Simulation summary

a tunnelling model on r2SCAN (VASP, unrelaxed) gives a-Ni0.50Si0.50/Si (contact sample 4, dopant: Sb_Si, plane 3, site 3, NN: 4 Si) a common logarithm of the specific contact resistance ρc in Ω·cm² of -9.42.
a tunnelling model on HSE06 + SOC gives the Ga-for-Si substitution in layer 1 of a-Ti0.50(Si,Ge)0.50/Si0.5Ge0.5 interface sample 13 (site 1, NN: 2 Ge + 2 Si) a common logarithm of the specific contact resistance ρc in Ω·cm² of -8.94.
a tunnelling model on HSE06 + SOC predicts that P for Si in plane 2 (site 2, with 4 Si as neighbours) at a contact of amorphous Co0.50Si0.50 on Si, sample 2 has a common logarithm of the specific contact resistance ρc in Ω·cm² of -9.10.
a tunnelling model on HSE06 + SOC gives the in-film In-on-Si substitution with 5 Ti and 3 Si neighbours at the a-Ti0.50Si0.50-on-Si contact (site 10, wide sample 6) a common logarithm of the specific contact resistance ρc in Ω·cm² of -8.53.
a tunnelling model on HSE06 + SOC gives a-Ti0.50Ge0.50/Ge (contact sample 1, dopant: P_Ge, plane 2, site 2, NN: 4 Ge) a common logarithm of the specific contact resistance ρc in Ω·cm² of -9.36.
a tunnelling model on HSE06 + SOC predicts that the in-film S-on-Si substitution with 2 Ti and 2 Si neighbours at the a-Ti0.50Si0.50-on-Si contact (site 1, wide sample 9) has a common logarithm of the specific contact resistance ρc in Ω·cm² of -9.12.
a tunnelling model on HSE06 + SOC predicts that Al for Si in plane 1 (site 2, with 1 Ti, 2 Ge and 2 Si as neighbours) at a contact of amorphous Ti0.33(Si,Ge)0.67 on Si0.5Ge0.5, sample 2 has a common logarithm of the specific contact resistance ρc in Ω·cm² of -9.13.
a tunnelling model on HSE06 + SOC gives Se for Ge in plane 5 (site 3, with 1 Ge and 3 Si as neighbours) at a contact of amorphous Ti0.50(Si,Ge)0.50 on Si0.5Ge0.5, sample 4 a common logarithm of the specific contact resistance ρc in Ω·cm² of -9.36.
a tunnelling model on HSE06 + SOC gives Sb for Si in plane 5 (site 2, with 3 Ge and 1 Si as neighbours) at a contact of amorphous Ni0.50(Si,Ge)0.50 on Si0.5Ge0.5, sample 4 a common logarithm of the specific contact resistance ρc in Ω·cm² of -9.39.
a tunnelling model on HSE06 + SOC gives the sulfur dopant replacing germanium at film site 7, next to 4 Ti and 1 Ge atoms, in sample 2 of an amorphous Ti0.50Ge0.50 contact to germanium a common logarithm of the specific contact resistance ρc in Ω·cm² of -9.11.
a tunnelling model on HSE06 + SOC predicts that P for Ge in plane 4 (site 3, with 1 Ge and 3 Si as neighbours) at a contact of amorphous Ti0.50(Si,Ge)0.50 on Si0.5Ge0.5, sample 6 has a common logarithm of the specific contact resistance ρc in Ω·cm² of -9.35.
a tunnelling model on HSE06 + SOC gives Sn_i in the a-Ti0.50Si0.50 layer of a contact to Si (site 1, coordination 4 Ti + 5 Si, sample 23) a common logarithm of the specific contact resistance ρc in Ω·cm² of -9.23.
a tunnelling model on HSE06 + SOC predicts that Ga-doped a-Co0.50Si0.50/Si contact sample 1 (dopant on Si site 4, layer 2, coordination: 2 Co + 3 Si) has a common logarithm of the specific contact resistance ρc in Ω·cm² of -9.00.
a tunnelling model on r2SCAN (VASP, relaxed) predicts that the B-for-Si substitution in layer 1 of a-Ti0.50(Si,Ge)0.50/Si0.5Ge0.5 interface sample 13 (site 1, NN: 2 Ge + 2 Si) has a common logarithm of the specific contact resistance ρc in Ω·cm² of -9.05.
a tunnelling model on HSE06 + SOC gives a-Ti0.50Si0.50/Si (contact sample 14, dopant: B_Si, plane 4, site 4, NN: 4 Si) a common logarithm of the specific contact resistance ρc in Ω·cm² of -9.14.
a tunnelling model on HSE06 + SOC gives a-Ti0.33Si0.67/Si (contact sample 3, dopant: P_Si, plane 3, site 1, NN: 4 Si) a common logarithm of the specific contact resistance ρc in Ω·cm² of -9.45.
a tunnelling model on HSE06 + SOC predicts that the gallium dopant replacing silicon at film site 5, next to 6 Ti and 3 Si atoms, in sample 2 of an amorphous Ti0.50Si0.50 contact to silicon has a common logarithm of the specific contact resistance ρc in Ω·cm² of -8.09.
a tunnelling model on HSE06 + SOC predicts that a-Ni0.50Si0.50/Si (contact sample 1, dopant: B_Si, plane 3, site 1, NN: 4 Si) has a common logarithm of the specific contact resistance ρc in Ω·cm² of -9.26.
a tunnelling model on HSE06 + SOC predicts that Sn for Si in plane 3 (site 2, with 1 Ge and 3 Si as neighbours) at a contact of amorphous Ti0.33(Si,Ge)0.67 on Si0.5Ge0.5, sample 4 has a common logarithm of the specific contact resistance ρc in Ω·cm² of -8.88.
a tunnelling model on HSE06 + SOC gives substitutional C on Ge site 1 (3 Ge and 1 Si neighbors) in the film of the amorphous Ti0.50(Si,Ge)0.50/Si0.5Ge0.5 contact (sample 17) a common logarithm of the specific contact resistance ρc in Ω·cm² of -8.99.
a tunnelling model on HSE06 + SOC predicts that B for Si in plane 1 (site 1, with 3 Co and 2 Si as neighbours) at a contact of amorphous Co0.50Si0.50 on Si, sample 1 has a common logarithm of the specific contact resistance ρc in Ω·cm² of -8.98.
a tunnelling model on HSE06 + SOC gives Se-doped a-Ti0.50Si0.50/Si contact sample 14 (dopant on Si site 2, layer 2, coordination: 2 Ti + 3 Si) a common logarithm of the specific contact resistance ρc in Ω·cm² of -8.79.